* gas-phase abstraction Ni(Me-amd)2 + CH3 → Ni(CH3NC(CH2)NCH3)(Me-amd) + CH4, Me-amd: N,N'-dimethylacetamidinate: transition-state theory with Eckart tunneling on r2SCAN-D4//ωB97X-D3(BJ) (remark: not checked against measurements) log10 of the rate constant in cm³ molecule⁻¹ s⁻¹ (100 °C, high-pressure limit) -15.7, log10 of the rate constant in cm³ molecule⁻¹ s⁻¹ (200 °C, high-pressure limit) -15.3, log10 of the rate constant in cm³ molecule⁻¹ s⁻¹ (300 °C, high-pressure limit) -14.9, log10 of the rate constant in cm³ molecule⁻¹ s⁻¹ (400 °C, high-pressure limit) -14.6
* the gas-phase abstraction Ta(CH3O)5 + H → Ta(CH3O)4(HCHO) + H2: transition-state theory with Eckart tunneling on r2SCAN-D4//ωB97X-D3(BJ) (remark: not checked against measurements) log10 of the rate constant in cm³ molecule⁻¹ s⁻¹ (100 °C, high-pressure limit) -10.3, log10 of the rate constant in cm³ molecule⁻¹ s⁻¹ (200 °C, high-pressure limit) -10.4, log10 of the rate constant in cm³ molecule⁻¹ s⁻¹ (300 °C, high-pressure limit) -10.5, log10 of the rate constant in cm³ molecule⁻¹ s⁻¹ (400 °C, high-pressure limit) -10.5
* gas-phase protolysis Ru(CH2CHCH2)2(cod) + HCOOH → Ru(CH2CHCH2)(HCOO)(cod) + CH3CHCH2, cod: 1,5-cyclooctadiene: transition-state theory with Eckart tunneling on r2SCAN-D4//ωB97X-D3(BJ) (remark: the same calculation in ωB97M-V missed its lab check on rates; part of the path wasn't followed, so the barrier may be higher; a far lower saddle may exist) log10 of the rate constant in cm³ molecule⁻¹ s⁻¹ (100 °C, high-pressure limit) -18.4, log10 of the rate constant in cm³ molecule⁻¹ s⁻¹ (200 °C, high-pressure limit) -17.7, log10 of the rate constant in cm³ molecule⁻¹ s⁻¹ (300 °C, high-pressure limit) -17.2, log10 of the rate constant in cm³ molecule⁻¹ s⁻¹ (400 °C, high-pressure limit) -16.7
* gas-phase oxidative addition Mo(EtCp)2 + HCl → MoH(EtCp)2Cl: transition-state theory with Eckart tunneling on PBE0-D3(BJ)//ωB97X-D3(BJ) (remark: the same calculation in ωB97M-V missed its lab check on rates; needs a change of spin, so may be far slower; may be far slower at low pressure) log10 of the rate constant in cm³ molecule⁻¹ s⁻¹ (100 °C, triplet path, high-pressure limit) -12.8, log10 of the rate constant in cm³ molecule⁻¹ s⁻¹ (200 °C, triplet path, high-pressure limit) -12.9, log10 of the rate constant in cm³ molecule⁻¹ s⁻¹ (300 °C, triplet path, high-pressure limit) -12.9, log10 of the rate constant in cm³ molecule⁻¹ s⁻¹ (400 °C, triplet path, high-pressure limit) -13.0